{"compound": "bismuth ruthenium oxide (Bi6RuO12)", "space_group": "P-1", "method": "r2SCAN meta-GGA", "formation energy per atom [eV atom⁻¹]": -1.21}
{"compound": "K3MnGa2O6(OH)4", "space_group": "P1", "method": "HSE06 hybrid DFT", "calculated Eg^dir [eV]": 2.07, "calculated band gap including spin-orbit coupling [eV]": 1.97}
{"compound": "barium magnesium scandium nitride (BaMg2Sc2N4)", "space_group": "P4/m", "method": "r2SCAN meta-GGA", "magnetic moment per atom [μ_B/atom]": 0.00}
{"compound": "bismuth ruthenium oxide (Bi2RuO5)", "space_group": "P2_1/c", "method": "r2SCAN meta-GGA", "magnetic moment per atom [μ_B/atom]": 0.00}
{"compound": "rubidium chromium selenide (Rb2CrSe2)", "space_group": "Immm", "method": "HSE06 hybrid DFT", "maximum atomic magnetic moment μ_max [μB]": 3.57, "volume magnetization μ0M [T]": 0.00, "energy gain of the FM state over the most stable alternative spin configuration [meV per magnetic atom]": -1}
{"compound": "cesium tin telluride (Cs4SnTe4)", "space_group": "P-43m", "method": "r2SCAN+rVV10", "magnetic moment per atom [μ_B/atom]": 0.00}
{"compound": "NaBaTaReO6", "space_group": "F-43m", "system": "(211) face", "method": "r2SCAN meta-GGA", "surface energy σ [J m⁻²]": 1.43}
{"compound": "Hf2Fe2BeSiH2", "space_group": "C2/m", "system": "double counting: fixed, bands: r2scan, kelvin: 600", "method": "r2SCAN+DMFT at 600 K with a fixed double counting", "DMFT magnetic-ion character of the band-edge states (lesser of the two edge values, 0 if there is no gap or a broad band defines it) [%]": 0.00}
{"compound": "ordered AsTeI0.25Cl0.75", "space_group": "R3m", "system": "(11-20) face", "method": "r2SCAN+rVV10", "surface energy σ [J m⁻²]": 0.44}
{"compound": "Co2BPSe6", "space_group": "P2_1/m", "method": "r2SCAN+rVV10", "magnetic moment per atom [μ_B/atom]": 0.00}
{"compound": "alpha-Al2O3", "method": "r2SCAN meta-GGA", "compression modulus [GPa]": 256, "lab value": "bulk modulus = 252 GPa (sapphire, 298 K)"}
{"compound": "yttrium magnesium gold oxide (YMgAuO3)", "space_group": "C2/m", "method": "r2SCAN meta-GGA", "V/N [Å^3/atom]": 15.8}